First-principles data

r2SCAN meta-GGA run on amorphous InGaZnO4, O atom (bonded to 2 In, 1 Ga and 1 Zn; 2.91 Å from the defect) at an O vacancy (charge 0; the missing O was bonded to 2 In and 1 Zn; nearest metals In at 1.7 Å, In at 2.0 Å, Zn at 2.6 Å, Ga at 3.4 Å and Ga at 3.7 Å) (remark: such values missed their lab check; a learned potential made the glass) finished: quadrupole coupling C_Q of ¹⁷O = 2.96 MHz, field-gradient asymmetry η = 0.37